First-principles data

| compound | case | method | remark | O 1s binding energy shift without final-state effects, relative to the O average in the defect-free film [eV] | initial-state ΔBE(O 1s) vs. the same atom without the defect [eV] |
|---|---|---|---|---|---|
| amorphous phase of InGaZnO4 (270 K/ps quench) | O atom (bonded to 2 In and 2 Zn; 3.87 Å from the defect) at interstitial H (charge +1; as a hydroxyl; nearest metals Ga at 2.3 Å, Zn at 2.5 Å, Zn at 2.7 Å, In at 2.8 Å and In at 3.5 Å) | r²SCAN | not checked against measurements; a learned potential made the glass; includes a lasting rearrangement of the glass; without the cell's charged background, about 0.2 eV higher per unit of positive charge; with the core hole its sign may differ | -0.09 | 0.15 |